DFT results

Within HSE06, SnCrF8 (No. 65) is found to have a computed band gap of 2.62 eV. Within DD-RSH-CAM with spin-orbit coupling, Cs2RbInBr6 (Fm-3m) is found to have a computed band gap of 5.79 eV. galena (lead sulfide) was studied in HSEsol, where its computed band gap equals 0.60 eV. Experiment gives PbS (Fm-3m) a band gap of 0.41 eV (direct). Within DD-r2SCANH with spin-orbit coupling, IrLiRb2F6 (No. 225) is found to have a computed band gap of 7.35 eV. CrB-type yttrium monosilicide (No. 63) was studied in PBE, where its computed band gap equals 0.00 eV. When it is measured, the band gap is 0 eV (metallic, no gap). La2Hf2N7 (C2/m) was studied in r2SCAN, where its computed band gap equals 0.00 eV. Within G0W0 with spin-orbit coupling, Ba3P2Se8 (No. 164) is found to have a computed band gap of 2.07 eV. vacancy-ordered double perovskite rubidium hexachloropalladate was studied in DD-r2SCANH with spin-orbit coupling, where its computed band gap equals 3.27 eV.